{"formula": "ZrNb5Au2", "sg": "P-4m2", "xc": "DFT (LDA)", "remark": "doubtful: it includes the strain energy of another functional's geometry", "energy of mixing from Nb3Au and Zr3Au in the Pm-3n structure [meV/atom]": 3.915}
{"formula": "Au2NbZr5", "sg": "P-4m2", "xc": "revTPSS", "remark": "doubtful: it includes the strain energy of another functional's geometry", "energy of mixing from Nb3Au and Zr3Au in the Pm-3n structure [meV/atom]": -9.832}